DFT results

Compound, Symmetry, Case, Method, Remark, Result, observed
hafnium tin sulfide HfSn3S8, R-3m, -, PBEsol, -, volume 23 Å³/atom, -
Fe2CoNi intermetallic, Pmmm, "biaxial ε∥ = +2%, (100) plane", PBEsol, -, longest distance from Ni to its first shell of neighbours 2.547 Å; strain normal to the (100) plane -1.371 %, -
manganese mercury germanide MnHg2Ge2, Fmmm, -, MACE-MPA-0 (machine-learned potential), not the ground state, lowest optical phonon at the zone centre (negative if imaginary) 34.55 cm⁻¹, -
rubidium copper iron fluoride Rb4Cu3FeF12, Amm2, -, r2SCAN, -, magnetic moment 0.2 μB/atom, -
CoNiSi2As2, R3m, -, PET-OMat-S (machine-learned potential), doubtful: it relaxed to a cell whose proportions differ from the given one's by over 8%, elastic constant C44 19.25 GPa, -
Zr4S5Se3, P3m1, -, r2SCAN, -, electron effective mass 0.54 m_e, -
gallium antimonide GaSb, Pm-3m, in the unit cell of InSb, PW91, -, density of states within about 0.2 eV of the Fermi level 0.599 states/eV per atom, -
TiSi2C3, P3m1, -4.5% biaxial (0001) strain at constant perpendicular cell length, PET-OMat-S (machine-learned potential), -, "energy relative to the unstrained cell 74.66 meV/atom; mean in-plane stress, positive in tension -25.66 GPa", -
hafnium zirconium niobium nitride HfZr4NbN6, Cm, "biaxial ε∥ = +1.5%, (001) plane", PBEsol, -, computed band gap 0.0 eV, -
Ni, Fm-3m, -, PBEsol, -, elastic Debye temperature 520.1 K, Debye temperature = 450 K (low-temperature value)
SnGeSi2O8, P3, -, r²SCAN+D3(BJ), doubtful, hole mass (harmonic mean over directions) 2.594 m_e, -
BaLa2Zr intermetallic, P-6m2, -, PET-OMat-S (machine-learned potential), -, shear modulus (Hill average) 7.57 GPa; Young's modulus (Hill average) 20.34 GPa; elastic constant C11 34.25 GPa; elastic constant C12 25.52 GPa; elastic constant C13 8.06 GPa; elastic constant C33 43.29 GPa, -